Calculated properties

- TaW₅ in P4/mmm, +1% biaxial strain parallel to (001): r²SCAN unit-cell parameter a 3.219 Å, length of lattice vector c 9.524 Å, density 18.52 g cm⁻³, average nearest-neighbour interatomic distance 2.765 Å, shortest Ta–neighbor distance in the first coordination shell 2.801 Å, maximum first-shell bond length around tantalum 2.801 Å
- AgLa₄S₇ in C2/m: r²SCAN unit-cell parameter a 15.37 Å, lattice parameter b 4.892 Å, length of lattice vector c 10.71 Å, density 4.866 g cm⁻³, average nearest-neighbour interatomic distance 2.685 Å, β (conventional cell) 131.2 °